Simulation summary

## polar orthorhombic (Pca21) HfO2 with Fe on 18.8% of the cation sites and compensating vacancies on 4.69% of the O sites, stress-free, one quasi-random Hf26Fe6O61 cell, single domain, axis 1 the long one and 3 along the polarization as counted from fluorite
r2SCAN+rVV10 results
remark: not checked against measurements
stiffness tensor element c$_{11}$: 292 GPa
stiffness tensor element c$_{22}$: 360 GPa
stiffness tensor element c$_{33}$: 359 GPa
stiffness tensor element c$_{23}$: 113 GPa
stiffness tensor element c$_{13}$: 79 GPa
stiffness tensor element c$_{12}$: 110 GPa

## wz-AlN:Mg,Ti with 16.7% Mg and 16.7% Ti as percentages of all cation sites, (0001) film at -1% biaxial strain, one quasi-random Al32Mg8Ti8N48 cell, single domain
DFT (LDA) results
remark: not checked against measurements
stiffness tensor element c$_{11}$: 336 GPa
stiffness tensor element c$_{12}$: 154 GPa
stiffness tensor element c$_{13}$: 129 GPa
stiffness tensor element c$_{33}$: 274 GPa
stiffness tensor element c$_{44}$: 92 GPa

## wz-AlN:Zn,Ti with 8.33% Zn and 8.33% Ti as percentages of all cation sites, stress-free, one quasi-random Al40Zn4Ti4N48 cell, single domain
hybrid DFT (HSE06) results
remark: not checked against measurements
stiffness tensor element c$_{11}$: 373 GPa
stiffness tensor element c$_{12}$: 144 GPa
stiffness tensor element c$_{13}$: 117 GPa
stiffness tensor element c$_{33}$: 328 GPa
stiffness tensor element c$_{44}$: 111 GPa

## wurtzite AlN with 8.33% In on the cation sublattice, stress-free, one quasi-random Al44In4N48 cell, single domain
hybrid DFT (HSE06) results
remark: not checked against measurements
stiffness tensor element c$_{11}$: 386 GPa
stiffness tensor element c$_{12}$: 138 GPa
stiffness tensor element c$_{13}$: 108 GPa
stiffness tensor element c$_{33}$: 370 GPa
stiffness tensor element c$_{44}$: 114 GPa